Simulation summary

Q: What does r2SCAN+rVV10 give for AlCl3 adsorbed on a full inhibitor layer of butanethiol (bound by BuSH → C4H9* + S* + ½ H2; 2.7 per nm²) on bare W(110) (1.48 nm² cell) (remark: the inhibitors move aside, over an unknown barrier)?
A: The shortest distance from the molecule's Cl to the surface's W is 2.60 Å, the shortest distance from the molecule's Al to the surface's W is 2.68 Å, the height of the precursor's Al above the undisturbed layer's top heavy atom is -2.2 Å and the net Bader charge of the adsorbed molecule is -0.32 e.